compound & space group & method & magnetic moment [μB/atom] \\
\hline
ordered Mo$_{0.5}$W$_{0.5}$IrRh$_3$Ni$_3$ & I$\bar{4}$2m & GGA-PBEsol & 0.1 \\